First-principles data

- PbGeZrTiO₆ (Pmm2), on the lattice of SnPbZrTiO6: PBEsol directional harmonic mean hole mass ⟨1/mh*⟩⁻¹ 0.697 m₀
- SiCO₄ (P2): PBEsol directional harmonic mean hole mass ⟨1/mh*⟩⁻¹ 3.935 m₀, Hill shear modulus 75.20 GPa, VRH Young's modulus 182.3 GPa, Poisson's ratio νH in the Hill approximation 0.212, longitudinal wave speed cL in a polycrystal 8.260 km/s
- Ta₃SbO₁₀ (Pmm2), +2.4% uniaxial strain along [001], other dimensions held: optB88-vdW directional harmonic mean hole mass ⟨1/mh*⟩⁻¹ 2.193 m₀
- Cu4Cl3Br (P3m1): PBE directional harmonic mean hole mass ⟨1/mh*⟩⁻¹ 0.604 m₀
- Sc3AlO6 (R3), on the lattice of AlIn3O6: PBE (remark: doubtful) directional harmonic mean hole mass ⟨1/mh*⟩⁻¹ 1.264 m₀
- GeSi₃O₈ (C2): PBEsol directional harmonic mean hole mass ⟨1/mh*⟩⁻¹ 2.393 m₀
- InBiF₄ (indium bismuth fluoride) (Cmmm): RPBE (remark: doubtful) directional harmonic mean hole mass ⟨1/mh*⟩⁻¹ 0.931 m₀
- GaP (gallium phosphide), -1.2% biaxial strain in the (001) plane: RPBE+D3 directional harmonic mean hole mass ⟨1/mh*⟩⁻¹ 0.211 m₀, elastic strain energy 2.598 meV/atom, mean in-plane stress (negative in compression) -1.621 GPa; vs expt.: unstrained GaP (F-43m): hole mass = 0.6 m_e (weighted average)
- La2TiO5 (Pnma), +2% biaxial strain in the (001) plane, other dimensions held: r²SCAN directional harmonic mean hole mass ⟨1/mh*⟩⁻¹ 2.756 m₀
- BaTi₂SnO₆ (barium titanium tin oxide) (Fm3̄m): LDA directional harmonic mean hole mass ⟨1/mh*⟩⁻¹ 0.800 m₀
- Cu₃In₂AlO₆ (copper indium aluminum oxide) (C2/m): PBE (remark: doubtful) directional harmonic mean hole mass ⟨1/mh*⟩⁻¹ 4.178 m₀
- Sn2ZrTiO6 (Pmm2): r²SCAN (remark: doubtful) directional harmonic mean hole mass ⟨1/mh*⟩⁻¹ 0.490 m₀
- HfPtS₂Se₂ (P2/m): PBE+D3(BJ) directional harmonic mean hole mass ⟨1/mh*⟩⁻¹ 0.502 m₀
- SnHfSiO₆ (P2), on the lattice of SnGeSiO6: PBE (remark: doubtful) directional harmonic mean hole mass ⟨1/mh*⟩⁻¹ 2.027 m₀
- Hf₃SnS₈ (hafnium tin sulfide) (P2/m): PBE+D3(BJ) directional harmonic mean hole mass ⟨1/mh*⟩⁻¹ 0.649 m₀
- BaNCTeCl (P2₁/m), +2.4% biaxial strain in the (100) plane, other dimensions held: PW91 directional harmonic mean hole mass ⟨1/mh*⟩⁻¹ 1.795 m₀
- Mg₃Cd₃Zn₂S₈ (magnesium cadmium zinc sulfide) (C2/m), at 1.5 GPa: PBE directional harmonic mean hole mass ⟨1/mh*⟩⁻¹ 0.543 m₀
- ScBi2InO6 (R-3): PBE (remark: doubtful) directional harmonic mean hole mass ⟨1/mh*⟩⁻¹ 3.067 m₀
- matlockite PbFCl, +3% biaxial strain in the (001) plane, other dimensions held: PBE directional harmonic mean hole mass ⟨1/mh*⟩⁻¹ 1.437 m₀, elastic strain energy 11.17 meV/atom, mean in-plane stress (negative in compression) 2.946 GPa
- orthorhombic ZnSiN₂, at 10 GPa: PBEsol (remark: doubtful) directional harmonic mean hole mass ⟨1/mh*⟩⁻¹ 1.208 m₀
- In₂GaAlO₆ (indium gallium aluminum oxide) (R3), +3% biaxial strain in the (0001) plane: PBEsol directional harmonic mean hole mass ⟨1/mh*⟩⁻¹ 1.745 m₀, elastic strain energy 22.13 meV/atom, mean in-plane stress (negative in compression) 11.01 GPa
- Hf₃SnO₈ (hafnium tin oxide) (Amm2), on the lattice of Hf3TiO8: PBEsol (remark: doubtful) directional harmonic mean hole mass ⟨1/mh*⟩⁻¹ 1.323 m₀
- Sb₂Se₃ (Pnma), +2% biaxial strain in the (100) plane: PBE+D3(BJ) directional harmonic mean hole mass ⟨1/mh*⟩⁻¹ 0.481 m₀, elastic strain energy 4.965 meV/atom, mean in-plane stress (negative in compression) 1.497 GPa
- HfZr3O8 (Pmm2), +2.4% biaxial strain in the (100) plane: PBE directional harmonic mean hole mass ⟨1/mh*⟩⁻¹ 1.286 m₀
- GeSi₄ (R3m), +1% biaxial strain in the (10-10) plane: GFN1-xTB (tight binding) directional harmonic mean hole mass ⟨1/mh*⟩⁻¹ 0.276 m₀, elastic strain energy 2.202 meV/atom, mean in-plane stress (negative in compression) 1.552 GPa
- K₃Sb₂Cl₉ (P321), +3% biaxial strain in the (0001) plane: PBEsol directional harmonic mean hole mass ⟨1/mh*⟩⁻¹ 0.767 m₀, elastic strain energy 1.408 meV/atom, mean in-plane stress (negative in compression) 0.296 GPa
- Ag₂TaNbO₆ (silver tantalum niobium oxide) (R3): PBEsol directional harmonic mean hole mass ⟨1/mh*⟩⁻¹ 1.747 m₀
- GeBi3SbTe7 (P3m1), -1.5% biaxial strain in the (0001) plane: LDA directional harmonic mean hole mass ⟨1/mh*⟩⁻¹ 0.079 m₀
- CdZn₅SeTe₅ (P3m1), +1.6% biaxial strain in the (11-20) plane: PBEsol (remark: doubtful: the gap is so narrow that the bands may be inverted) directional harmonic mean hole mass ⟨1/mh*⟩⁻¹ 0.212 m₀
- Li₄NH (I4₁/a): r²SCAN directional harmonic mean hole mass ⟨1/mh*⟩⁻¹ 2.566 m₀
- cubic SrTiO₃ (Pm3̄m): PBEsol (remark: doubtful) directional harmonic mean hole mass ⟨1/mh*⟩⁻¹ 1.115 m₀
- CaPbF₄ (calcium lead fluoride) (P4/nmm): PBE+D3(BJ) (remark: doubtful) directional harmonic mean hole mass ⟨1/mh*⟩⁻¹ 3.247 m₀